Computed values

r²SCAN+rVV10 gives anatase-phase TiO₂ with phosphorus substituting for 4 of the titanium atoms and 1 titanium vacancy in 16 formula units (lowest in energy of the arrangements tried, cell shape and volume relaxed, space group P1, parent anatase cell axes with a ≤ b) (remark: this method missed its lab check) a soft-mode frequency ωs in the a direction of 425 cm^-1, a soft-mode frequency along the b axis of 66 cm^-1, a frequency of the c-polarised soft phonon of 410 cm^-1, a soft-mode dielectric strength normalised to the sum over all polar phonons (E ∥ a) of 0.10, a relative weight of the soft mode in the phonon part of the permittivity (E ∥ b) of 0.11 and a soft-mode share of the c-axis lattice permittivity of 0.06.

r²SCAN+rVV10 predicts that perovskite NaTaO3 ((111) film at 0% biaxial strain, space group P21/c, pseudocubic axes a ≤ b ≤ c) (remark: this method missed its lab check; functionals give different space groups; its force constants are noisier than usual; r2SCAN+rVV10 missed a lab check of how strain shifts anatase's soft mode; the soft mode is very sensitive to the pseudopotentials) has a soft-mode frequency ωs in the a direction of 101 cm^-1, a soft-mode frequency along the b axis of 101 cm^-1, a frequency of the c-polarised soft phonon of 64 cm^-1, a soft-mode dielectric strength normalised to the sum over all polar phonons (E ∥ a) of 0.68, a relative weight of the soft mode in the phonon part of the permittivity (E ∥ b) of 0.68 and a soft-mode share of the c-axis lattice permittivity of 0.15.

DFT (LDA) predicts that a (111) superlattice of perovskite SrTiO3 and BaZrO3 (2 and 2 cation planes in turn, stress-free, space group P1, pseudocubic axes a ≤ b ≤ c) (remark: the same calculation in r2SCAN+rVV10 missed its lab check; functionals disagree on how polar it is; the cell is polar, so this may be a frozen ferroelectric's response; omits the quantum motion that keeps real SrTiO3 non-polar) has a soft-mode frequency ωs in the a direction of 62 cm^-1, a soft-mode frequency along the b axis of 62 cm^-1, a frequency of the c-polarised soft phonon of 78 cm^-1, a soft-mode dielectric strength normalised to the sum over all polar phonons (E ∥ a) of 0.54, a relative weight of the soft mode in the phonon part of the permittivity (E ∥ b) of 0.38 and a soft-mode share of the c-axis lattice permittivity of 0.28.